Calculated properties

non-crystalline InGaZnO4, O atom (neighbours Ga at 1.84 Å (which has 4 O), Ga at 1.95 Å (5 O), In at 2.12 Å (6 O)), defect-free, quenched sample 7, rearranged to a lower form, 1 eV broadening, energy scale calibrated to ZnO's measured peak by r2SCAN with a full core hole (remark: not checked against measurements; a learned potential made the glass) -> O K-edge XAS peak cross-section (1st of 3 peaks) 0.99 Mb, O K-edge absorption cross section at the 2nd of 3 peaks 0.78 Mb, photoabsorption cross-section σ at the 3rd of 3 O K-edge peaks 0.68 Mb